[HSE06] polar orthorhombic (Pca21) Hf0.5Zr0.5O2 with Ga on 6.25% of the cation sites and P on 6.25% of the cation sites, stress-free, one quasi-random Hf14Zr14Ga2P2O64 cell (remark: not checked against measurements): Hill bulk modulus = 164 GPa, Hill shear modulus = 80 GPa
[r2SCAN+rVV10] a shorted capacitor of polar (Pca21) Hf0.5Zr0.5O2 (001) between W(110) electrodes, 8 cation planes thick, ordered alloy, bcc W strained to fit the film, abrupt single-domain model, polarization counted from cubic fluorite, with 1/2 O removed and 1/2 F added for each outermost cation at its top interface, at the top electrode (remark: this method missed its lab check; includes any change in the interface's bonding): change in the electron barrier on polarization switching (pointing away from the electrode minus toward it) = -0.59 eV, effective screening length = -0.043 Å
[rev-vdW-DF2] clean Ta(110) single-crystal surface, ordered monolayer of the phosphonic acid C11H25O4P (R-PO(OH)2 → RPO3H* + ½ H2, R = 11-hydroxyundecyl), 3.72 molecules/nm², 2 per cell (remark: not checked against measurements): reaction energy per molecule (from the uncoated surface and the gas, negative if favourable) = -3.92 eV, reaction energy per area (from the uncoated surface and the gas, negative if favourable) = -14.6 eV/nm², work function of the uncoated surface = 5.02 eV
[HSE06 on r2SCAN geometries] amorphous In-Ga oxide (In:Ga = 1:5), O atom (bonded to 3 Ga; 3.74 Å from the defect) at interstitial H (charge -1; as a hydroxyl; nearest metals Ga at 2.6 Å, Ga at 2.6 Å, Ga at 2.8 Å, Ga at 2.8 Å and In at 3.0 Å) (remark: such values missed their lab check; a learned potential made the glass; the structure isn't a minimum in HSE06; metals trap two of the electrons, and in HSE06 such forms are almost never as stable as charge +1; includes a lasting rearrangement of the glass): quadrupole coupling C_Q of ¹⁷O = 6.56 MHz
[HISS] H interstitial near the Al₂O₃–Ge(001) interface, 6.8 Å into the Ge from interface 2, the lower (001) face of Ge against Al2O3, bonded to 2 Ge at charge +1, bonded to 1 Ge at charge -1, Fermi level at the VBM of Ge, against H2 molecules (remark: one site in one model; not converged with the cell's size; not checked against measurements): formation energy (charge 0) = 1.72 eV
[DLPNO-CCSD(T)/CBS//B3LYP-D4 plus ωB97M-V/SMD solvation] aqueous Si–H hydrolysis on silicon with NH₃ as promoter (cluster model: SiH₂(SiH₃)-H), 1 M etchant, 3 more waters treated explicitly, associative channel (remark: this method missed its lab check): Gibbs energy barrier at 25 °C (largest rise from the reactants or any minimum reached first) = 104.1 kJ/mol, log10 of the Eyring rate per bond in s⁻¹ (25 °C, 1 mol/L of etchant) = -5.4
[r2SCAN] In-Ga-Zn oxide (amorphous, 3:1:2 metal atomic ratio), O atom (bonded to 3 In and 1 Zn; 2.38 Å from the defect) at an O vacancy (charge 0; the missing O was bonded to 2 In, 1 Ga and 1 Zn; nearest metals In at 1.7 Å, Ga at 1.8 Å, In at 2.7 Å, Zn at 2.7 Å and Ga at 3.6 Å) (remark: not checked against measurements; a learned potential made the glass; with the core hole its sign may differ): initial-state O 1s binding-energy shift (relative to its element's mean in the defect-free film) = -0.24 eV, initial-state O 1s binding-energy shift (relative to the same atom without the defect) = -0.03 eV
[binary-encounter-Bethe (BEB) theory on G0W0 levels//ωB97X-D3(BJ)] gaseous As(CF3)2, name: bis(trifluoromethyl)arsenic (remark: not checked against measurements): electron energy at the peak of the ionization cross section = 106 eV
[PBEsol on HSE06 geometries] rutile tin dioxide, Y-for-Sn substitution (YSn), +1 charge state, total spin 1, close to C2v (remark: not a gapped ground state in this method): net spin on all the O atoms = 2.06 electrons, net spin on all the Sn atoms = -0.05 electrons, net spin on all the Y atoms = -0.01 electrons
[ωB97M-V/C-PCM//B3LYP-D4 with no outer waters and a literature proton hydration energy] the aqueous half-reaction [Cu(NO3)3(H2O)2]⁻ + e⁻ ⇌ [Cu(NO3)3]²⁻ + 2 H2O, ligand, in any protonation state: nitrate (remark: the same calculation in ωB97M-V/SMD missed its lab check): standard reduction potential vs SHE = 0.46 V
[RPBE] Zr grain boundary diffusion along the Σ9 (221)[1-10] symmetric tilt boundary in fcc Cu (remark: the same calculation in r2SCAN missed its lab check): segregation energy from its most stable site in bulk Cu (negative if bound) = -0.72 eV
[HSE06] zinc-blende gallium phosphide in F-43m, no. 216, Ta-for-Ga substitution (TaGa), global-minimum configuration found for each charge state (remark: the spin is unsure; not checked against measurements): relaxation volume (charge -1, Fermi level at the valence band top) = 5.8 Å³, relaxation volume (charge -1, Fermi level at the conduction band bottom) = 9.0 Å³, slope of the formation energy with tensile biaxial strain in the (001) plane (charge -1, Fermi level at the valence band top, minimum over orientations) = -52 meV/%, slope of the formation energy with tensile biaxial strain in the (001) plane (charge -1, Fermi level at the valence band top, maximum over orientations) = -6 meV/%, slope of the formation energy with tensile strain under uniaxial stress along [110] (charge -1, Fermi level at the valence band top, minimum over orientations) = -25 meV/%, slope of the formation energy with tensile strain under uniaxial stress along [110] (charge -1, Fermi level at the valence band top, maximum over orientations) = -3 meV/%